{"compound": "a single H adatom on Pd(100)", "method": "DFT-PBEsol", "shortest distance to an Pd atom at the most stable adsorption site [Å]": 1.96, "height h at the preferred adsorption site, above the top atom of the clean surface [Å]": 0.40, "Bader charge in the ground-state adsorption site [e]": -0.05, "adatom local spin magnetic moment, magnitude, by Hirshfeld analysis at the energetically most favourable site [μ_B]": 0.00}
{"compound": "O vacancy with added Cl near the interface of HfO2/SiO2 on Si(001)", "system": "a-SiO2, 0.1 Å from interface 1 = upper Si(001) surface in contact with SiO2", "method": "DFT-HSE06", "remark": "one site in one model; a metastable level; the passivant doesn't stay bonded at the defect; its rebonding leaves an atom further out short of a bond; this method missed its lab check", "E(+1/0) − E_V, with E_V of Si [eV]": 0.34}
{"compound": "ordered Hf0.5Zr0.5O2", "space_group": "No. 2", "system": "Li_Hf center, ordered alloy, under the most favorable growth conditions for the defect, Δμ_Li = -2.77 eV and Δμ_Hf = -9.21 eV relative to the elemental phases", "method": "r2SCAN with HSE06 band edges", "remark": "not checked against measurements", "formation energy E_f of the defect with charge -1 for a Fermi level at the top of the valence band [eV]": 6.03, "formation energy E_f of the defect with charge -3 for a Fermi level at the top of the valence band [eV]": 9.05, "formation energy (E_F = E_g/2) [eV]": 0.98}
{"compound": "an O vacancy in amorphous Sn-Zn oxide (Sn:Zn = 2:1)", "system": "Fermi level at the conduction band minimum, against ½O2", "method": "HSE06 (relaxed in HSE06)", "remark": "a learned potential made the glass; not checked against measurements", "σ of the defect formation energy E^f over all sampled sites for q = +2 [eV]": 0.67}
{"compound": "m-HfO2", "system": "Lu_Hf–W_Hf, most stable geometry for each charge state", "method": "DFT-HSE06", "remark": "not checked against measurements", "Ω_rel at q = 0 [Å³]": 0.3}
{"compound": "Si–N bond cleavage in the silicon nitride cluster model Si(NHSiH3)2(OH)-NHSiH3 by F⁻ with NH4⁺ in aqueous solution", "system": "microsolvated by 3 additional H2O, c(preassociated etchant) = 1 mol/L, competing associative path, not the lowest path found", "method": "r2SCAN-D4/SMD//B3LYP-D4", "remark": "this method missed its lab check; ωB97M-V's Si-N barriers are far below those from measured etch rates", "Gibbs energy of activation at 25 °C taken as the largest increase from the reactants or any preceding minimum [kJ mol⁻¹]": 42.6}
{"compound": "diamond-cubic Ge", "system": "Co_i center, at the measured lattice, charge +1, spin 1, about Td symmetry, nucleus: Co with 10 Ge at 2.52 to 2.85 Å, part of the defect and with the most spin", "method": "DD-PBE0 on HSE06 geometries", "remark": "transition-metal guests' couplings missed their lab check; the orbital term is left out, and may be large", "⁵⁹Co isotropic hyperfine parameter a [MHz]": -99.7, "⁵⁹Co anisotropic HFCC T (A_∥ = a_iso + 2T) [MHz]": 0.00}
{"compound": "Ge dangling bond backed by two Ge atoms and one Si atom near the interface of SiO2 on Si0.25Ge0.75(001) at its own lattice constant", "system": "0.5 Å into the Si0.25Ge0.75 from interface 2, total charge 0, reaction: Ge-H + HF → Ge-F + H2", "method": "r2SCAN+rVV10", "remark": "one path at one site in one model; the products have a lower arrangement; not checked against measurements", "energy of the final state with respect to the neutral passivated site alone and a free HF molecule [eV]": 0.21}
{"compound": "alpha-Al2O3", "system": "C_Al–Si_Al, charge +1, spin 1/2, about C3 symmetry, nucleus: C with 3 O at 1.39 Å, part of the defect and with the most spin", "method": "DD-PBE0 on HSE06 geometries", "A_iso(¹³C) [MHz]": 395, "dipolar part of the ¹³C hyperfine interaction, (A∥ − A_iso)/2 [MHz]": 81.3, "Voronoi atomic spin population ρ [electrons]": 0.687}
{"compound": "a-InGaZnO4 (6.9 OH/nm²)", "system": "O atom (in C6H17HfN2O; bonded to H and Hf) of the adsorbed product of the step O-Hf(NEtMe)3* + H2O → O-Hf(NEtMe)2(OH)* + HNEtMe (earlier: Hf(NEtMe)4 binds at O-H and loses NEtMe as HNEtMe), areal coverage of 0.86 per square nanometer", "method": "HSE06 ΔSCF on r2SCAN+rVV10 geometries", "remark": "not checked against measurements; one small patch, and a learned potential made the glass; the surface is metastable, as it has a lower form; the product may have lower forms", "shift in O 1s core ionisation energy relative to oxygen attached to 2 H in H2O gas [eV]": -4.03}
{"compound": "amorphous In-Ga-Zn oxide (In:Ga:Zn = 3:1:2)", "system": "O atom (neighbours Ga at 1.93 Å (which has 5 O), In at 2.18 Å (6 O), In at 2.20 Å (6 O), In at 2.23 Å (5 O); 3.97 Å from the defect) at an O vacancy with one H 2.0 Å away (charge -1; as H on metal; the missing O was bonded to 3 In; the metals nearest to the vacant site are In at 1.7 Å, In at 1.7 Å, In at 2.2 Å, Ga at 3.6 Å and Ga at 3.6 Å)", "method": "LAK on r2SCAN geometries", "remark": "such values missed their lab check; a learned potential made the glass; metals trap two of the electrons, and in HSE06 such forms are almost never as stable as charge +1", "¹⁷O quadrupole coupling C_Q (eQV_zz/h) [MHz]": -3.01, "EFG asymmetry parameter η": 0.53}
{"compound": "Ni", "space_group": "No. 225", "system": "close-packed B-type step (triangular microfacet) on the (111) surface, average over 9-fold coordinated Ni atoms (neighbors within 2.94 Å) on the stepped (221) surface with 7.1 Å wide terraces and unreconstructed single-layer steps", "method": "DFT-PBEsol", "z − z_bulk (z along the outward normal of the vicinal surface) [Å]": -0.03, "average change from bulk in the lengths of bonds to neighboring atoms [%]": -0.7, "centre of the occupied d band (ε_d − E_F) [eV]": -1.83, "local magnetic moment [μ_B]": 0.69}
{"compound": "Y on Ta's site in amorphous Ta39Al14N47", "system": "mean over sites", "method": "RPBE on r2SCAN geometries", "remark": "not checked against measurements; a learned potential made the glass", "substitution energy relative to bulk Y and bulk Ta [eV]": -0.48}
{"compound": "Ga2O3 (amorphous)", "system": "O atom (bonded to 3 Ga; 3.05 Å from the defect) at an O vacancy (charge 0; the missing O was bonded to 3 Ga; nearest metals Ga at 1.6 Å, Ga at 1.6 Å, Ga at 2.7 Å, Ga at 3.1 Å and Ga at 3.6 Å)", "method": "DFT-r2SCAN", "remark": "such values missed their lab check; a learned potential made the glass", "¹⁷O quadrupole coupling C_Q (eQV_zz/h) [MHz]": 6.22, "EFG asymmetry parameter η": 0.73}
{"compound": "2H-AlN", "system": "B_Al–V_N, N↑ − N↓ equivalent to 1 μB at q = +2 and 0 μB at q = +1", "method": "DFT-r2SCAN", "remark": "such barriers missed their lab check, and real ones can be far lower", "classical barrier to electron trapping by the defect in charge state +2, from configuration-coordinate curves [eV]": 2.13, "electron capture barrier from Marcus theory (initial charge state +2) [eV]": 1.92, "hole capture barrier E_b (classical, CCD, initial charge state q = +1) [eV]": 0.00, "Marcus-theory energy barrier to hole capture, initial charge +1 [eV]": 0.01}
{"compound": "amorphous phase of Y2Si2O7", "system": "reaction Si-O + HF → Si-F + H-O of one molecule with one Si-O bond, for one representative 1.64 Å Si–O bond, attacked Si coordinated by 4 O, leaving O by 2 Si, Si–O–Si angle 134°", "method": "r2SCAN on r2SCAN+rVV10 geometries", "remark": "not checked against measurements; a learned potential made the glass; other bonds change too; the search is unsure in glasses with a metal", "ΔE(free molecule + empty glass → pre-reaction complex) [eV]": 1.06}